Computed values

Zr2Ta2Mn3 in P3m1 | r2SCAN | largest atom-resolved magnetic moment: 3.20 Bohr magnetons | net magnetization: 0.23 T | magnitude of the spin polarisation of the Fermi-level density of states: 10 % | magnetic energy difference ΔE = E_other − EFM (lowest-energy other order): -173 meV per magnetic atom
Ca2CuSb in Fm-3m | r²SCAN+rVV10 | calculated bandgap: 0.00 eV
ZnVN2 in Pna21, double counting: following, bands: pbesol, kelvin: 600 | PBEsol+DMFT at 600 K, paramagnetic | Eg (DMFT, paramagnetic): 0.0 eV | mass renormalisation factor within DMFT: 1.90 | DMFT Sommerfeld coefficient Cel/T per formula unit: 26.6 mJ/(mol K²) | largest screened local moment along one axis from paramagnetic DMFT: 0.70 Bohr magnetons | largest equal-time local moment along one axis in DMFT: 1.71 Bohr magnetons
Li2Zn3P2H2 in R-3m | r2SCAN | calculated bandgap: 0.91 eV
PoTeSe in Pmn21, (0 1 3) slab | r²SCAN+rVV10 (remark: may be polar) | surface energy σ: 0.35 J/m^2
AgPdNbO4 in Imma | r2SCAN | density: 6.50 g/cc | energy relative to the most stable decomposition products: 161 meV atom⁻¹ | cohesion energy: 5.04 eV atom⁻¹
NaCa6Mn7Te14 in R-3 | r2SCAN (remark: the magnetic order is undecided) | net magnetization: 1.21 Bohr magnetons per atom
CsBiO in P-3m1 | optB86b-vdW | mean atomic volume: 32.9 Å³ per atom
BiNi2TiO6 in P1 | r²SCAN+U+rVV10 | mean atomic volume: 11.6 Å³ per atom
Fr4MnCl6 in I4/mmm | r²SCAN+U+rVV10 | modulus of rigidity (G): 7 GPa | E-modulus: 18 GPa
K2Sn2Se3 in P213, (301) surface | r²SCAN+rVV10 (remark: perhaps lowered by a distortion) | surface energy σ: 0.37 J/m^2
CoB2O4 in Cc | r²SCAN+U | net magnetization: 0.00 Bohr magnetons per atom
Ti2Pt3Ag in Pmc21 | r2SCAN | mean atomic volume: 15.8 Å³ per atom
Mg3Ni2Mn3O8 in C222, (0 1 1) slab | r²SCAN+U | surface energy σ: 0.94 J/m^2
Ru2VO4F2 in Pmn21 | r²SCAN+U | ΔEf: -1.86 eV atom⁻¹
Li3FeN2 in Ibam | LDA | ΔEf: -0.67 eV atom⁻¹
Cu3GeSi2O9 in P21/m | r²SCAN+U | mean atomic volume: 11.8 Å³ per atom
Zr2TiB2 in P4/mbm | r2SCAN | largest atom-resolved magnetic moment: 1.19 Bohr magnetons | net magnetization: 0.00 T | magnitude of the spin polarisation of the Fermi-level density of states: 0.00 % | magnetic energy difference ΔE = E_other − EFM (lowest-energy other order): -52.4 meV per magnetic atom
CrSeI in P3m1, (0001) slab | r²SCAN+rVV10 | surface energy σ: 0.19 J/m^2
BeGa2SiN4 in Pc | r2SCAN | mean atomic volume: 9.7 Å³ per atom
K2LiTi5O12 in P1 | r²SCAN+U | modulus of rigidity (G): 26 GPa | E-modulus: 69 GPa
NaBaB11C in Imm2 | HSE06 | calculated bandgap: 1.06 eV
Fe3Rh4In in I4/mmm | r²SCAN+DMFT at 600 K with a fixed double counting | percentage of magnetic-ion-derived states at the poorer edge of the DMFT gap Eg, reported as 0 if Eg is zero or set by a wide band: 0.00 % | mean long-time local moment on iron in dynamical mean-field theory: 2.90 Bohr magnetons
ScSn2SbS6 in P-1 | HSE06+D3 | calculated smallest direct band-gap energy Eg,dir: 0.45 eV | calculated band gap with SOC: 0.28 eV | density: 4.42 g/cc | energy relative to the most stable decomposition products: 92 meV atom⁻¹